DFT results

When Cs2MnF2Cl4 (I4/mmm) is calculated with GGA-PBEsol (remark: doubtful), the hole eff. mass (directional harmonic avg.) is 1.467 mₑ.

When CaSn2O5 (C2/c) is calculated with r²SCAN, the hole eff. mass (directional harmonic avg.) is 2.205 mₑ.

We ran GGA-PBEsol on Mg2ZnHgS4 (P-42m) and found that its hole eff. mass (directional harmonic avg.) is 0.487 mₑ, its G_Hill is 20.25 GPa, its VRH Young's modulus is 54.85 GPa, its stiffness matrix element C11 is 79.65 GPa and its stiffness matrix element C12 is 56.41 GPa.

When BaCaLaNbO6 (Cm) is calculated with SG4 (remark: doubtful), the hole eff. mass (directional harmonic avg.) is 1.611 mₑ.

We ran GGA-PBEsol on HgMg3S2Se2 (Pmm2) (remark: doubtful) and found that its hole eff. mass (directional harmonic avg.) is 0.498 mₑ.

We ran GGA-PBEsol on K2Li2HfSe4 (C2/m) (remark: doubtful) and found that its hole eff. mass (directional harmonic avg.) is 0.501 mₑ.

When CaAg2Se2 (P-3m1) is calculated with r²SCAN, the hole eff. mass (directional harmonic avg.) is 0.631 mₑ.

When SnSbAsO6 (P312) is calculated with GGA-PBEsol, the hole eff. mass (directional harmonic avg.) is 0.566 mₑ, the G_Hill is 47.15 GPa, the VRH Young's modulus is 124.0 GPa, the stiffness matrix element C11 is 243.9 GPa and the stiffness matrix element C12 is 121.5 GPa.

When Ba4As2HBr (R-3m) is calculated with GGA-PBEsol (remark: doubtful), the hole eff. mass (directional harmonic avg.) is 1.521 mₑ.

When B2Sc3N5 (R3m) is calculated with optPBE-vdW, the hole eff. mass (directional harmonic avg.) is 6.439 mₑ.

We ran rev-vdW-DF2 on Cs6OPo2 (P-3m1) (remark: doubtful) and found that its hole eff. mass (directional harmonic avg.) is 1.052 mₑ.

We ran r2SCAN+rVV10 on Sc2Si4O11 (P-1) (remark: doubtful) and found that its hole eff. mass (directional harmonic avg.) is 5.636 mₑ.

We ran GGA-PBEsol on NaAlO2 (P63/mmc) (on the lattice of AgAlO2) (remark: doubtful) and found that its hole eff. mass (directional harmonic avg.) is 1.027 mₑ.

We ran GGA-PBEsol on Y2In2AlN5 (R-3m) and found that its hole eff. mass (directional harmonic avg.) is 0.620 mₑ, its G_Hill is 89.89 GPa, its VRH Young's modulus is 231.8 GPa, its stiffness matrix element C11 is 321.6 GPa and its stiffness matrix element C12 is 133.6 GPa.

We ran HSE on WHfTiO6 (P1) (remark: doubtful) and found that its hole eff. mass (directional harmonic avg.) is 3.366 mₑ.

When BaSr2CaO4 (Cmmm) is calculated with GGA-PBEsol (remark: doubtful), the hole eff. mass (directional harmonic avg.) is 1.016 mₑ.

We ran LDA+U on Mg6SnO8 (Fm-3m) (remark: doubtful) and found that its hole eff. mass (directional harmonic avg.) is 1.521 mₑ.

When CsRbAlGaS4 (C2) is calculated with optB88-vdW, the hole eff. mass (directional harmonic avg.) is 1.732 mₑ.

We ran r²SCAN on CdHgZn2TeSe3 (Cm) and found that its hole eff. mass (directional harmonic avg.) is 0.173 mₑ, its highest Γ-point phonon frequency of the simulation cell is 194.6 1/cm and its alloy formation enthalpy from the P-42m parent compounds CdHgZn2Se4 and CdHgZn2Te4 is 13.58 meV atom⁻¹.

When FrGaS2 (C2/c) is calculated with MS1, the hole eff. mass (directional harmonic avg.) is 2.726 mₑ.

We ran GGA-PBEsol on Mg2SeTe (R-3m) and found that its hole eff. mass (directional harmonic avg.) is 0.295 mₑ, its G_Hill is 37.49 GPa, its VRH Young's modulus is 92.09 GPa, its E − E(R3m) is -19.39 meV atom⁻¹ and its isotropic Poisson ratio (VRH) is 0.228.

When Sr2ZnPbTe4 (P2/m) is calculated with GGA-PBEsol, the hole eff. mass (directional harmonic avg.) is 0.634 mₑ, the G_Hill is 14.05 GPa, the VRH Young's modulus is 37.87 GPa, the isotropic Poisson ratio (VRH) is 0.348 and the longitudinal acoustic velocity (polycrystalline average) is 3.128 km s⁻¹.

We ran r²SCAN on Mg3Zn5S7Se (P3m1) and found that its hole eff. mass (directional harmonic avg.) is 0.488 mₑ.

We ran GFN1-xTB (tight binding) on Cu2ZnCl4 (P-42m) (remark: doubtful) and found that its hole eff. mass (directional harmonic avg.) is 5.536 mₑ.